| compound | space group | case | method | result |
|---|---|---|---|---|
| NaBa4Sb3O12 | Im-3m | F on O's site, site 12e at 0.27 0 0, in the growth that favours it most | r2SCAN with HSE06 band edges | energy of formation for net charge +1 with the electron chemical potential at the VBM -2.06 eV; energy of formation for net charge -1 with the electron chemical potential at the VBM 4.42 eV |
| erbium hafnium sulfide (Er2HfS5) | Pnma | F atom occupying a S lattice site (F_S), 8d site (0.1, 0.04, 0.66), growth conditions most favorable to the defect | r2SCAN with HSE06 band edges | energy of formation for net charge +1 with the electron chemical potential at the VBM -0.89 eV; energy of formation for net charge 0 with the electron chemical potential at the VBM 1.15 eV |